crystal; space group; system; theory; remark; result
alpha-Al2O3; R-3c; Mg on Al's site next to N on O's site, in its lowest form at each charge; DD-r²SCAN; not checked against measurements; "relaxation volume for q = -1, E_F at the VBM 6.9 Å3; relaxation volume at charge -1, Fermi level at the bottom of the conduction band -1.1 Å3"
rutile SnO2; P4_2/mnm; In–Sb complex (In_Sn–Sb_Sn), most stable configuration of each charge state; DD-r²SCAN; not checked against measurements; "relaxation volume of the defect with charge 0 1.1 Å3; biaxial strain coefficient of the formation energy, (001) plane, tensile strain positive, charge state q = 0 -13 meV/%; dE_f/dε (uniaxial stress ∥ [100], tensile ε > 0, q = 0) -3 meV/%"
rock-salt TiC; Fm-3m; Nb on Ti's site; PBEsol; not checked against measurements; "trace of the relaxation volume tensor 2.5 Å3; formation energy sensitivity to equibiaxial tensile strain in the (001) plane, ∂E_form/∂ε -64 meV/%; strain derivative of the defect formation energy under uniaxial tension along [100] -26 meV/%"
monoclinic HfO2; P21/c; S on O's site next to a vacancy of O, in its lowest form at each charge; HSE06; not checked against measurements; "relaxation volume of the defect with charge 0 2.4 Å3; biaxial strain coefficient of the formation energy, (001) plane, tensile strain positive, charge state q = 0 -243 meV/%; dE_f/dε (uniaxial stress ∥ [100], tensile ε > 0, q = 0) -18 meV/%"
monoclinic ZrO2; -; F–Ge complex (F_O–Ge_Zr), most stable configuration of each charge state; DD-r²SCAN; not checked against measurements; "relaxation volume for q = -1, E_F at the VBM 9.6 Å3; relaxation volume at charge -1, Fermi level at the bottom of the conduction band 9.3 Å3; ∂E^f/∂ε_biax, (001) plane, tensile ε > 0, q = -1, E_F = VBM -89 meV/%; slope of defect formation energy vs. tensile strain, uniaxial stress along [100], charge -1, Fermi level at the valence band edge -88 meV/%"
α-quartz SiO2; -; N–Zr complex (N_O–Zr_Si), most stable configuration of each charge state; HSE06; "the pair may not be bound; not checked against measurements"; relaxation volume of the defect with charge 0 27.0 Å3
alpha-quartz GeO2; -; N–N complex (N_O–N_O), most stable configuration of each charge state; HSE06; "the pair may not be bound; not checked against measurements"; "relaxation volume for q = -2, E_F at the VBM 4.9 Å3; relaxation volume at charge -2, Fermi level at the bottom of the conduction band -13.1 Å3; ∂E^f/∂ε_biax, (001) plane, tensile ε > 0, q = -2, E_F = VBM -35 meV/%; slope of defect formation energy vs. tensile strain, uniaxial stress along [100], charge -2, Fermi level at the valence band edge -13 meV/%"
AlN; -; Ge–Zr complex (Ge_Al–Zr_Al), most stable configuration of each charge state; r2SCAN; not checked against measurements; "relaxation volume for q = -1, E_F at the VBM 16.4 Å3; relaxation volume at charge -1, Fermi level at the bottom of the conduction band 9.7 Å3; ∂E^f/∂ε_biax, (001) plane, tensile ε > 0, q = -1, E_F = VBM -412 meV/%; strain derivative of the defect formation energy for uniaxial stress along [100] (tensile strain positive), charge state -1, E_F at the VBM, minimum over defect orientations -148 meV/%; upper limit over orientations of the formation energy vs. tensile strain slope, uniaxial stress along [100], charge -1, Fermi energy at the valence band edge -146 meV/%"
Si; -; C–Pt complex (C_Si–Pt_Si), most stable configuration of each charge state; HSE06; -; "relaxation volume of the defect with charge 0 -28.3 Å3; biaxial strain coefficient of the formation energy, (001) plane, tensile strain positive, charge state q = 0 218 meV/%; strain sensitivity of the defect formation energy under [110] uniaxial tensile stress, signed minimum over orientations (q = 0) 35 meV/%; rate of change of the formation energy with uniaxial-stress tensile strain along [110], q = 0, highest value over orientations 169 meV/%"
CuAu-I ordered InGaAs2; P-4m2; S on As's site next to a vacancy of In, an ordered alloy, in its lowest form at each charge; r2SCAN; not checked against measurements; "relaxation volume for q = -1, E_F at the VBM -28.4 Å3; relaxation volume at charge -1, Fermi level at the bottom of the conduction band -43.8 Å3; ∂E^f/∂ε_biax, (001) plane, tensile ε > 0, q = -1, E_F = VBM 223 meV/%; min. dE_f/dε over orientations (uniaxial stress ∥ [100], tetragonal cell, tensile ε > 0, q = -1, E_F = E_VBM) 67 meV/%; max. dE_f/dε over orientations (uniaxial stress ∥ [100], tetragonal cell, tensile ε > 0, q = -1, E_F = E_VBM) 152 meV/%"
beta-Si3N4; P63/m; Al on Si's site next to C on N's site, in its lowest form at each charge; HSE06; not checked against measurements; "relaxation volume of the defect with charge 0 5.3 Å3; biaxial strain coefficient of the formation energy, (001) plane, tensile strain positive, charge state q = 0 -301 meV/%; strain sensitivity of the defect formation energy under [100] uniaxial tensile stress, signed minimum over orientations (q = 0) -103 meV/%; rate of change of the formation energy with uniaxial-stress tensile strain along [100], q = 0, highest value over orientations -63 meV/%"
MgO; -; N–Na complex (N_O–Na_Mg), most stable configuration of each charge state; HSE06; not checked against measurements; relaxation volume of the defect with charge 0 8.3 Å3
zinc blende BAs; -; Au at an interstitial site, in the lowest-lying minimum on its diffusion path; PBEsol; not checked against measurements; "relaxation volume for q = +1, E_F at the VBM 26.5 Å3; relaxation volume at charge +1, Fermi level at the bottom of the conduction band 25.4 Å3"
GaAs; -; Cl at an interstitial site, in the lowest-lying minimum on its diffusion path; PBEsol; the same calculation in r2SCAN missed its lab check; "relaxation volume for q = -1, E_F at the VBM 25.0 Å3; relaxation volume at charge -1, Fermi level at the bottom of the conduction band 7.9 Å3"
rhombohedral AlLaO3; -; Sn-for-Al substitution, most stable configuration of each charge state; r2SCAN; "rough, as the host's stress is far from linear; not checked against measurements"; "relaxation volume for q = +1, E_F at the VBM 13.6 Å3; relaxation volume at charge +1, Fermi level at the bottom of the conduction band 12.6 Å3; ∂E^f/∂ε_biax, (001) plane, tensile ε > 0, q = +1, E_F = VBM -286 meV/%; slope of defect formation energy vs. tensile strain, uniaxial stress along [100], charge +1, Fermi level at the valence band edge -64 meV/%"
wurtzite ZnO; P63mc; N on O's site next to Na on Zn's site, in its lowest form at each charge; HSE06; not checked against measurements; "relaxation volume for q = +2, E_F at the VBM 26.1 Å3; relaxation volume at charge +2, Fermi level at the bottom of the conduction band 31.3 Å3; ∂E^f/∂ε_biax, (001) plane, tensile ε > 0, q = +2, E_F = VBM -287 meV/%; strain derivative of the defect formation energy for uniaxial stress along [100] (tensile strain positive), charge state +2, E_F at the VBM, minimum over defect orientations -109 meV/%; upper limit over orientations of the formation energy vs. tensile strain slope, uniaxial stress along [100], charge +2, Fermi energy at the valence band edge -57 meV/%"